Computed values

* MgZnPN3 (space group Cc), In on Mg's site: the study of a defect in HSE06 (with r²SCAN+rVV10's lattice and size correction) HSE06 depth of the In donor level below the CBM 0.78 eV, acceptor transition level of the defect above the valence band maximum (HSE06) 3.88 eV, deepest defect level from the nearest band edge (HSE06) 0.78 eV
* ZnBeSiO₄ (space group No. 146), In_Be defect: the study of a defect in HSE06 (with r²SCAN's lattice and size correction) HSE06 depth of the In donor level below the CBM 1.53 eV, acceptor transition level of the defect above the valence band maximum (HSE06) 4.58 eV, deepest defect level from the nearest band edge (HSE06) 1.53 eV
* La₂ZnHfO₆ (space group No. 14), In_Zn defect: the study of a defect in HSE06 (with r²SCAN's lattice and size correction) HSE06 depth of the In donor level below the CBM 0.96 eV, acceptor transition level of the defect above the valence band maximum (HSE06) 4.87 eV, deepest defect level from the nearest band edge (HSE06) 0.96 eV